First-principles data

HSEsol predicts that Hf replacing Lu in KLi2LuSb2 in P-3m1 (site fraction 1/4) has a computed widest band gap in the vicinity of the Fermi level of 0.483 eV, a computed energy separation between the highest filled and lowest empty states of 0.000 eV, a net spin magnetization integrated over the cell of 1 Bohr magnetons and a largest local spin magnetic moment μ_spin of 0.450 Bohr magnetons.
optPBE-vdW gives Cd replacing Cu in CuMoO4-III in P-1 (site fraction 1/4) (remark: not the ground state; doubtful) a computed widest band gap in the vicinity of the Fermi level of 0.972 eV.
GGA-PBEsol predicts that neutral Cu in an interstitial position in CsBeBr3 in R3m (supercell of 35 atoms) has a computed widest band gap in the vicinity of the Fermi level of 1.765 eV and a computed energy separation between the highest filled and lowest empty states of 0.392 eV.
r2SCAN+rVV10 gives K2Ca2PAs in P4mm a computed widest band gap in the vicinity of the Fermi level of 2.058 eV and a computed energy separation between the highest filled and lowest empty states of 2.058 eV.
HSE06 gives Sn replacing Bi in RbKAuBi in Ama2 (site fraction 1/8) (remark: doubtful) a computed widest band gap in the vicinity of the Fermi level of 0.630 eV.
HSE06 predicts that Se replacing Te in Ag2CdSnTe4 in I-42m (site fraction 1/16) has a computed widest band gap in the vicinity of the Fermi level of 0.562 eV and a computed energy separation between the highest filled and lowest empty states of 0.562 eV.
HISS gives Sr substituting for V in scheelite-type LuVO4 in I41/a (1 in 8) (remark: doubtful) a computed widest band gap in the vicinity of the Fermi level of 2.343 eV. When undoped LuVO4 (I41/amd) is measured, the band gap is 3.8 eV (single crystal).
mBJ predicts that Sn replacing Al (site 2 of 6) in Al6PAs3Sb2 in Pm (Sn doping level: 16.7%) has a computed widest band gap in the vicinity of the Fermi level of 0.674 eV and a computed energy separation between the highest filled and lowest empty states of 0.000 eV.